First-principles data

PET-OMat-S (machine-learned potential) predicts that HgAgCuSiSe2Te2 in C2, monoclinic has a cell volume per atom of 27.7 Å^3/atom.
hybrid DFT (HSE06) gives Co2Rh5Mn in I4/mmm, tetragonal a calculated VBM–CBM gap of 0.00 eV.
DFT (r2SCAN) gives monoclinic BiSrO3 (+1.5% biaxial strain in the (010) plane) a longest Bi bond length in the first coordination shell of 2.362 Å and a strain perpendicular to the (010) plane of -1.295 %.
r2SCAN+D3(BJ) predicts that Cs6H2ClF3 in Cm has a formation energy of -1.91 eV/atom.
RPA@r2SCAN gives WSe2 in P-3m1, trigonal (at 8 GPa) an enthalpy difference with respect to the P-6m2 structure of 168.8 meV atom⁻¹.
DFT (PBEsol) gives YNa2KCl6 in R3, rhombohedral a bulk modulus B of 20 GPa.
SCAN gives MgSnCSe in Amm2 (remark: doubtful: it includes the strain energy of another functional's geometry) a ΔE vs. I212121 order of 30.86 meV atom⁻¹.
hybrid DFT (HSE06) predicts that AuYOSe in Cmme, orthorhombic has a formation energy of -2.07 eV/atom.
hybrid DFT (HSE06) predicts that In5RhSc in P4/mmm, tetragonal (+1% uniaxial strain along [100]) has an electronic density of states near the Fermi level (within about 0.2 eV) of 0.254 states/eV per atom.
HSE06+D3(BJ) gives C16H14IN3S2 in P1, triclinic (at 6 GPa) a CBM effective mass of 1.94 m0.
GFN1-xTB (tight binding) gives AlIn4P4Sb in R3m, rhombohedral (-1% uniaxial strain along [0001]) a strain energy of 0.682 meV atom⁻¹ and an axial stress under uniaxial loading (tensile positive) of -0.837 GPa.
optPBE-vdW gives MnBr3 in R-3, rhombohedral (spins ferromagnetic) a cell volume per atom of 28.4 Å^3/atom.
DFT (r2SCAN) gives Hg3Mg2Te5 in I-4m2, tetragonal a calculated lowest direct bandgap of 0.655 eV.
HSE06+D3(BJ) predicts that C12H11Cl3CoN6 in P-1, triclinic (at 1 GPa) has a calculated VBM–CBM gap of 3.72 eV.
DFT (PBEsol) gives NiPt2HfGe2 in P-4m2, tetragonal a density of 13.36 g/cm³, an average distance from each atom to its closest neighbor of 2.587 Å, an a-axis lattice constant of 3.784 Å, a lattice parameter c of 6.708 Å and a ⟨dNN⟩ (Pt site, 9-fold coordination) of 2.680 Å.
hybrid DFT (HSE06) gives ZrMnCu2S4 in Fmm2, orthorhombic a cell volume per atom of 20.9 Å^3/atom.